Calculated properties

HfAl3 (hafnium trialuminide) [C2/m, No. 12], Al-site Zn (Zn_Al) (site 1 of 3), 1/24 substitution / GGA-PBEsol / substitutional energy: 0.11 eV
SnPtTe4 [P2/m, No. 10] / PBE+D3(BJ) / near-Fermi-level density of states (DOS, window half-width ≈ 0.4 eV): 0.402 states/eV per atom
AgP2BiSe6, neutral P antisite on the Se site (P_Se) (3-fold site) in a sheet, 30-site supercell / GGA-PBE / work function φ: 5.43 eV
CdH2O2 [P-3m1, No. 164], Cd-site Ca (Ca_Cd), 1/9 substitution / LDA (remark: doubtful: it includes the strain energy of another functional's geometry) / substitutional energy: -4.46 eV
SrGa2In2(010) surface [Imm2, No. 44], thickness t = 9.8 Å / PBE+D4 (remark: doubtful: it includes the strain energy of another functional's geometry) / surface energy σ: 0.65 J/m^2
ScZnAlO4(11-20) surface [R3m, No. 160], thickness t = 6.4 Å / GGA-PBE / IP: 6.05 eV
TaNbW2S5O3 [Cm, No. 8] / LDA / near-Fermi-level density of states (DOS, window half-width ≈ 0.4 eV): 0.379 states/eV per atom
ZnSiO3 [R32], neutral Zn vacancy, 40-atom cell / GGA-PBE / calculated largest E_g near the Fermi energy: 3.272 eV / calculated E_LUMO − E_HOMO: 0.000 eV